DFT results

(101)-oriented alpha-cristobalite SiO2 with 4.9 Q3 Si-OH surface sites per nm², band of the Si-O stretch of OH bonded to Si (mixed with the bend of OH bonded to Si; motion of the slab's own bonds; the lower in wavenumber of 2 such; 2 modes per cell) at the reacting site after the step O-H* + MoOCl4 → O-MoOCl3* + HCl, simulation cell of 1.6 nm² / r²SCAN+rVV10 (remark: not checked against measurements; the product may have lower forms; less sure, as it couples to atoms that were held) / infrared intensity (per cell, field normal to the surface): 16 km/mol